[GGA-PBEsol] BaCoZnAs2 (I-4m2), (103) surface: surface energy = 0.61 J m⁻²
[r2SCAN meta-GGA] oP10-FeB₄ (remark: the magnetic order is undecided): net spin moment = 0.04 μB per atom
[r2SCAN meta-GGA] BaTi₂PdAs₄ (Cmcm, orthorhombic): density = 6.17 g/cm³, energy above the convex hull of competing phases = 150 meV per atom, E_coh per atom = 4.22 eV atom⁻¹, density of states at the Fermi energy = 0.60 per eV per atom
[the RPA on formation and cohesion (on r²SCAN's orbitals)] Mn₄N₃ (I4/mmm, tetragonal): cohesive energy E_coh from ACFDT-RPA = 3.83 eV atom⁻¹
[r²SCAN+rVV10] BaMgTe₂ (I4/mcm, tetragonal): density = 5.25 g/cm³, energy above the convex hull of competing phases = 51 meV per atom, E_coh per atom = 3.79 eV atom⁻¹
[r2SCAN meta-GGA] TiO₂ (I4̄2d, tetragonal): density = 2.81 g/cm³, energy above the convex hull of competing phases = 151 meV per atom, E_coh per atom = 6.63 eV atom⁻¹; vs observed: TiO2 (phase not stated): cohesive energy 6.47 eV per atom; TiO2 (rutile, P42/mnm): density 4.25 g/cm³ (synthetic)
[r²SCAN+rVV10] V3Al (Cmcm): formation energy from the elements = -0.14 eV atom⁻¹
[r2SCAN meta-GGA] NaSmUO₅ (P1̄, triclinic): formation energy from the elements = -3.25 eV atom⁻¹
[HSE06 hybrid DFT] dolomite-type BaTi(BO3)2 (R-3): Heyd–Scuseria–Ernzerhof (HSE06) bulk modulus B = 106 GPa, shear modulus (HSE06) = 47 GPa, Young's modulus E from the HSE06 hybrid functional = 122 GPa
[r2SCAN meta-GGA] BaPoO3 (R3c): shear modulus = 23 GPa, elastic modulus (E) = 62 GPa
[PET-OMat, harmonic, on a structure that the potential relaxed and DFT didn't] CuPt₂ScO₆ (P1̄, triclinic): wavenumber of the lowest-lying q = 0 optical phonon computed with an ML potential (negative for an unstable mode) = 73 1/cm, highest zone-centre mode wavenumber from an ML force field neglecting LO/TO splitting = 735 1/cm, lowest vibrational wavenumber among modes that double the unit cell (machine-learned force field, negative when imaginary) = 35 1/cm, imaginary soft-mode frequency from an ML potential (most negative value, 0 if none) = 0 1/cm, phonon ω_max (MLIP) = 735 1/cm, average phonon frequency from a machine-learning interatomic potential = 360 1/cm
[r²SCAN+rVV10] Bi2B9S9 (P-3m1): calculated VBM–CBM gap = 0.37 eV